Calculated properties

DFT (r2SCAN) gives Ag substituting for Pt in Al₄Ni₂PtRu (P4/mmm) (1 of 4 replaced) a unit-cell parameter a of 4.169 angstrom, a c-axis length of 5.886 angstrom, a mean distance between the dopant and its 8 nearest neighbours of 2.634 angstrom and an atomic volume change ΔΩ/Ω0 of 0.675 %.
r²SCAN+D3(BJ)-ATM gives Sb substituting for Ca in B₄CaO₇ (Pmn2₁) (1 of 4 replaced) a total spin moment per cell of 1 μ_B and a largest atomic spin magnetic moment of 0.269 μ_B.